Simulation summary

Within PBE0-D3(BJ) on r2SCAN+rVV10 geometries, the reaction Si-C + HCl → Si-Cl + H-C of one molecule with one Si-C bond in amorphous SiOCN network in which 11% of the atoms are hydrogen (simulation cell Si40O40N18C10H14) (attack on Si bonded to 3 O and 1 C, cleaving one 1.98 Å bond to C that carries 2 H and 2 Si, at 101°, 102° and 140° to that bond, site chosen for low TS energy) (remark: barely checked against measurements; the glass is a bond-switching model; probably about 0.2 eV too low, to judge by coupled cluster on molecules; includes a lasting rearrangement of the glass; a higher saddle may lie on the way) is found to have an E_TS (vs. free gas + empty glass) of 0.63 eV.

Within r2SCAN ΔSCF on HSE06 geometries, a Si atom (bonded to 4 O at 1.57 to 1.88 Å; 1.7 Å from the defect's centre; 3.8 Å into the amorphous SiO2 from the interface) at an O vacancy (charge +2; 4.6 Å into the amorphous SiO2 from the interface) in a stack of amorphous SiO2 with a monoclinic HfO2(001) overlayer (remark: atoms' shifts narrowly missed their lab check; one small model of the interface; the frozen core made Si's shifts 12% too large in test molecules; not converged with the cell's size) is found to have a Si 2p BE shift (reference: mean peak position inside the amorphous SiO2, defect absent) of 2.18 eV.

The bound He–vacancy pair, with the vacancy on the Si site, in orthorhombic RhSi in #62 (He adjacent to 4 Rh) was studied in PBEsol on rescaled r2SCAN geometries (remark: not checked against measurements), where its vacancy trapping energy of interstitial helium neglecting zero-point energy (positive when trapping is favorable) equals 2.25 eV and its energy released when the vacancy captures an interstitial He atom (positive if exothermic, with r²SCAN zero-point correction) equals 2.31 eV.

Within rev-vdW-DF2, the band of the antisymmetric B-H stretch of BH2 bonded to Ge (one mode per cell) at the reacting site after the step BH3(g) → BH2* + H* (at two bonded surface atoms (bare Ge and bare Ge)) on otherwise H-terminated Ge(110) (cell covering 1.4 square nanometres) (remark: the product may have lower forms) is found to have a vibrational frequency in the harmonic approximation of 2622 cm⁻¹.

the surface reaction cyclo[C(CH3)(O)CHCHCHCH](ads) → cyclo[C(CH3)(O)CHCCHCH](ads) + H(ads) on Rh(100) was studied in harmonic transition-state theory on optB88-vdW//rev-vdW-DF2 (remark: the same calculation in rev-vdW-DF2 missed its lab check on barriers), where its log10 of the forward rate constant in s⁻¹ at 200 °C equals 4.3, its log10 of the forward rate constant in s⁻¹ at 300 °C equals 5.9, its log10 of the forward rate constant in s⁻¹ at 400 °C equals 7.0 and its log10 of the site-normalized backward rate constant in s⁻¹ at unit coverages, 300 °C equals 9.0.

Within rev-vdW-DF2, an ordered monolayer of the thiol C11H25NS (R-SH → RS* + H*, R = 11-aminoundecyl, H* on a surface anion) on unfunctionalized GaN(10-10) (coverage 4.06 molecules nm⁻², 2 per surface cell) is found to have a number of gauche torsions along the tails, N_g of 0 per cell, a mean molecule–substrate bond count of 1.5 per molecule and an average distance from the adsorbate's S to the surface Ga atoms it is bonded to of 2.43 Å.

Within r2SCAN, a Ga atom (bonded to 4 O; 3.53 Å from the defect) at an O vacancy with one H 2.4 Å away (charge -1; as H on metal; the missing O was bonded to 3 In and 1 Ga; the metals nearest to the vacant site are Ga at 1.4 Å, In at 1.9 Å, In at 2.1 Å, In at 2.5 Å and Ga at 3.4 Å) in amorphous InGaZnO4 (remark: not checked against measurements; a learned potential made the glass; it may ionize in a larger cell; metals trap two of the electrons, and in HSE06 such forms are almost never as stable as charge +1; without the cell's charged background, about 0.2 eV higher per unit of positive charge; with the core hole its sign may differ) is found to have an initial-state Ga 1s binding energy relative to the average for gallium in the defect-free film of 0.05 eV and a Ga 1s BE shift (initial state only, same atom, defective minus pristine) of 0.01 eV.

Within PBEsol on r2SCAN geometries, an interstitial gold atom (Au_i) in orthorhombic ZrSi2 in #63 (remark: not checked against measurements) is found to have a heat of solution of Au from bulk gold of 1.92 eV.

A random distribution of Ge on the Ta sublattice of cubic Ta in #229 (c = 6.0/100 per lattice site) was studied in r2SCAN on PBEsol geometries, where its density of states at the Fermi level equals 1.0 states/(eV atom).

Within r2SCAN, a germanium–carbon defect pair (GeZr–CO) in baddeleyite (ZrO2) (charge -2, at a 4-fold site of O, C1 symmetry, atom: the defect's C, with 1 Ge, 3 Zr and 2 O as neighbours) is found to have an Einstein wavenumber ν̃_E in the stiffest direction with the remaining atoms held fixed of 764 cm⁻¹, a second-highest vibrational wavenumber from the single-atom partial Hessian (all other atoms frozen) of 571 cm⁻¹ and a single-atom vibrational frequency in the softest direction with all other atoms frozen of 499 cm⁻¹.

gaseous RhO(OH)2 (name: dihydroxooxorhodium) was studied in binary-encounter-Bethe (BEB) theory on G0W0 levels//ωB97X-D3(BJ) (remark: not checked against measurements), where its electron-impact ionisation rate coefficient for Maxwellian electrons at kT = 2 eV equals 1.9e-16 m³/s, its electron-impact ionisation rate coefficient for Maxwellian electrons at kT = 3 eV equals 1.7e-15 m³/s, its electron-impact ionisation rate coefficient for Maxwellian electrons at kT = 5 eV equals 1.2e-14 m³/s and its electron-impact ionisation rate coefficient for Maxwellian electrons at kT = 10 eV equals 6.7e-14 m³/s.

Within r2SCAN, manganese at the tantalum position (MnTa) in hexagonal Ta5N6 in #193 (most stable of the symmetry-inequivalent sites) (remark: a structure wasn't relaxed in its final electronic state) is found to have a net Bader charge of manganese of 1.40 e, a Mn magnetic moment of 4.05 Bohr magnetons, a defect relaxation volume of -0.3 Å^3 and a d_min(Mn-N) of 2.16 Å.

Vacancy-mediated lanthanum diffusion in cubic RhAl in #221 (substitutional on the Al site, paired with V_Al) was studied in r2SCAN, where its q_Bader(La) at the transition state equals 1.17 e, its La magnetic moment at the saddle point equals 0 Bohr magnetons, its defect relaxation volume in the saddle-point configuration equals 19.6 Å^3, its closest La-Rh contact in the saddle-point configuration equals 2.67 Å and its closest La-Al contact in the saddle-point configuration equals 3.06 Å.

SiMe3(NMe2) adsorbed on diamond(111), with one H on each top C atom (adsorbed as the whole molecule, 1.14 per square nanometre) was studied in r2SCAN+rVV10, where its nearest nonbonded approach of adsorbate H to surface H equals 2.22 Å.

Within rev-vdW-DF2, the band of the antisymmetric deformation of CH3 bonded to C (mixed with the scissor of CH2 bonded to two C; 2 modes per cell) at the reacting site before the step O-H* + O-Si(nPr)Cl2* → (O)2Si(nPr)Cl* + HCl (earlier: Si(nPr)Cl3 binds at O-H and loses Cl as HCl) on a-SiO2 with 4.1 surface OH sites per nm² (cell covering 1.5 square nanometres) (remark: such values missed their lab check in r2SCAN+rVV10; one small patch, and a learned potential made the glass) is found to have an intensity-weighted ⟨ν̃_harm⟩ of 1444 cm⁻¹.

Within rev-vdW-DF2//r2SCAN+rVV10, SiMe2(NMe2)2 adsorbed on amorphous Al2O3 with 7.2 F per nm² (coverage 0.90 per nm², intact) (remark: not checked against measurements; one small patch, and a learned potential made the glass; the surface is metastable, as it has a lower form) is found to have an energy of adsorption, negative when adsorption is favorable of -1.80 eV.

AB-type Ni-on-Ni(111) thermal ALD (A = Ni(acac)2, B = (CH3)2NNH2) (doses: 10 Pa for 2 s then 100 Pa for 10 s, with 5 s purges, acac: acetylacetonate) was studied in a mean-field microkinetic model on rev-vdW-DF2 (worse than guessing on published processes) (remark: this model missed its lab check; may miss an oxide, with no Hubbard U; the model has no sink for the precursor's carbon, so any that stays limits growth; no growth of Ni, with solid C favoured; that may be false, as this functional puts deposition too far uphill), where its net Ni growth per cycle at 100 °C equals 0.00 atoms/nm², its net Ni growth per cycle at 200 °C equals 0.00 atoms/nm² and its net Ni growth per cycle at 300 °C equals 0.051 atoms/nm².

Ta_S in free-standing monolayer 2H-WS2 was studied in r2SCAN+rVV10 (remark: not checked against measurements), where its E^f[X⁰] with bcc Ta and α-S as reference states equals 5.44 eV.

Within ωB97X-D3(BJ), gaseous MgPhCl⁻ (doublet, anion of: chloro(phenyl)magnesium) is found to have a ZPVE of 2.475 eV.

Within RPBE, C diffusion along the coincidence interface of Mo(110) with Si-terminated 3C-SiC(111) (domain-matched at 6:5 surface unit cells, 19.5° twist, SiC carrying strains of 2.3% and 0.2%) (remark: the same calculation in r2SCAN missed its lab check; an idealized interface) is found to have an energy change on segregation from the lowest-energy site in bulk Mo (negative if energetically favourable) of -1.41 eV.

The band of the symmetric Ir-Si stretch of SiH bonded to three Ir (one mode per cell) at the reacting site after the step SiH3* → SiH2* + H* (earlier: SiH4 dissociates at its bond to H) on bare (111)-oriented Ir (cell covering 1.0 square nanometres) was studied in r2SCAN+rVV10 (remark: such values missed their lab check in r2SCAN+rVV10; one H had left the Si atom beforehand, which the equation doesn't show; the product may have lower forms), where its vibrational frequency in the harmonic approximation equals 460 cm⁻¹ and its harmonic frequency of the deuterated isotopologue (D replacing H) equals 464 cm⁻¹.

Within r2SCAN+rVV10, a loss peak (mostly the C-H stretch of CH3 bonded to N; the higher in wavenumber of 2 such) in the infrared difference spectrum (after less before, reacting groups only, field normal to the surface, 20 cm-1 line width) of the step NMe2* → NMe* + CH3* (earlier: NMe2 is adsorbed alone) on bare (110)-oriented Mo (cell covering 1.1 square nanometres) (remark: not checked against measurements; the product may have lower forms) is found to have a lost infrared intensity, normalised to one cell and quoted for a single line of matching height of 52 km/mol.

An O atom (bonded to 3 In and 1 Zn; 3.00 Å from the defect) at an O vacancy (charge 0; the missing O was bonded to 3 In; nearest metals In at 1.7 Å, In at 2.1 Å, In at 2.5 Å, In at 3.1 Å and In at 3.1 Å) in amorphous oxide with a metal composition of In:Ga:Zn = 4:1:1 was studied in r2SCAN (remark: not checked against measurements; a learned potential made the glass; it may ionize in a larger cell; with the core hole its sign may differ), where its initial-state O 1s binding energy relative to the average for oxygen in the defect-free film equals 0.08 eV and its O 1s BE shift (initial state only, same atom, defective minus pristine) equals -0.14 eV.

An O atom (bonded to 1 In and 3 Zn; 3.33 Å from the defect) at an O vacancy (charge +2; the missing O was bonded to 2 In and 1 Ga; nearest metals Ga at 2.0 Å, In at 2.4 Å, In at 2.4 Å, Zn at 3.1 Å and Ga at 3.3 Å) in amorphous oxide with a metal composition of In:Ga:Zn = 2:1:2 was studied in r2SCAN (remark: such values missed their lab check; a learned potential made the glass), where its ¹⁷O quadrupolar coupling constant C_Q equals -2.27 MHz and its asymmetry parameter of the nuclear quadrupole interaction equals 0.09.

Within HSE06 ΔSCF on r2SCAN geometries, a Ga atom (neighbours O at 1.83, 1.83 and 1.84 Å; H at 1.57 Å; nearest metal In at 3.21 Å; 1.58 Å from the defect) at interstitial H (charge -1; as H on metal; nearest metals Ga at 1.6 Å, In at 2.1 Å, In at 2.6 Å, In at 3.2 Å and In at 3.5 Å) in amorphous In-Ga-O with In:Ga = 2:1 (remark: not checked against measurements; a learned potential made the glass; usually not the lowest form at this charge; without the cell's charged background, about 0.2 eV higher per unit of positive charge) is found to have a Ga 2p core-level shift (CLS) from the mean Ga binding energy in the pristine film of -0.44 eV.

gaseous Co(acac)(CO) (name: (acetylacetonato)(carbonyl)cobalt) was studied in B2GP-PLYP-D3(BJ)//ωB97X-D3(BJ) (remark: not checked against measurements), where its VIE equals 8.16 eV and its adiabatic ionization potential equals 7.51 eV.

Within r2SCAN on HSE06 geometries, a vacancy–strontium defect pair (VO–SrHf) in ferroelectric orthorhombic HfO2 (charge +1, spin 1/2, on the O site with 3 Hf at a mean 2.10 Å, about C1 symmetry, nucleus: Hf with 7 O at 2.05 to 2.26 Å, 2.08 Å from the atom with the most spin) (remark: this charge is never the stable one; the electron may be partly the host's own; the isotropic part lacks core polarization) is found to have a ¹⁷⁷Hf isotropic hyperfine parameter a_iso of -20.4 MHz and a ¹⁷⁷Hf dipolar HFC A_dip (A∥ = A_iso + 2A_dip) of -0.62 MHz.

Within LAK on r2SCAN geometries, an O atom (bonded to 4 Zn; 2.88 Å from the defect) at an O vacancy holding one H (charge -1; as H on metal; the missing O was bonded to 5 Zn; nearest metals Zn at 2.0 Å, Zn at 2.0 Å, Zn at 2.2 Å, Zn at 2.4 Å and Zn at 2.5 Å) in amorphous Ga-Zn-O with Ga:Zn = 1:5 (remark: such values missed their lab check; a learned potential made the glass; it may ionize in a larger cell; metals trap two of the electrons, and in HSE06 such forms are almost never as stable as charge +1) is found to have a ¹⁷O quadrupolar coupling constant C_Q of -2.43 MHz.

a parallel bilayer of CdCl2 on HfSe2 in AbC AbC stacking (sites lettered from the bottom, anions in capitals, strained to a common lattice) was studied in optB86b-vdW (remark: not checked against measurements), where its electrostatic potential difference (vacuum above minus vacuum below) equals 59.6 mV, its in-plane rigid-layer mode frequency equals 15.2 cm⁻¹ and its layer-breathing mode (LBM) frequency for rigid layers equals 29.4 cm⁻¹.

perovskite GdScO3 ((111) film at +2% biaxial strain, space group P21/c, pseudocubic axes a ≤ b ≤ c) was studied in PBEsol on r2SCAN+rVV10 geometries (remark: not checked against measurements), where its average Born effective charge of Gd along the a axis equals 4.05 e, its bb component of the Born effective charge tensor averaged over Gd sites equals 4.05 e, its mean gadolinium Born dynamical charge along c equals 3.48 e, its average Born effective charge of Sc along the a axis equals 4.09 e, its bb component of the Born effective charge tensor averaged over Sc sites equals 4.09 e and its mean scandium Born dynamical charge along c equals 3.93 e.

Within r2SCAN+rVV10, the reaction Ca-O + HF → Ca-F + H-O of one molecule with one Ca-O bond in a-CaMgSi2O6 (for one 2.31 Å bond chosen for a low-energy transition state, attacked Ca bonded to 6 O, leaving O bonded to 1 Si and 2 Ca at 108° and 132° to that bond) (remark: a learned potential made the glass; other bonds change too; the molecule falls apart with no barrier; the attacked bond doesn't fully break) is found to have a ZPVE contribution to the reaction energy ΔE_r (w.r.t. the gas-phase reactant and guest-free glass) of 0.08 eV.

CH2CCHNH2 adsorbed on Al/Cu-terminated θ-CuAl2(101) was studied in rev-vdW-DF2, where its r(N–H) within the adsorbate equals 1.03 Å.